Simulation summary

DFT-r2SCAN predicts that AlZr6N4 (Cmcm) has an energy of the cheapest swap of two unlike atoms of 3.67 eV.
r²SCAN+rVV10 predicts that AgCd2AlSe4 (I-42m) has an energy of the cheapest swap of two unlike atoms of 0.32 eV.